{"formula": "outward migration of oxygen at Ru(0001)", "case": "least strongly bound atom of the O adlayer (10.5 nm⁻², 6 per cell), from its lowest-energy site within 2.15 Å below the surface to its lowest-energy adsorption site, other adatoms remaining on the surface", "xc": "rev-vdW-DF2 + harmonic transition-state theory", "remark": "not checked against measurements", "log10 of the rate constant in s⁻¹ (200 °C)": -1.4, "log10 of the rate constant in s⁻¹ (300 °C)": 1.2, "log10 of the rate constant in s⁻¹ (400 °C)": 3.0}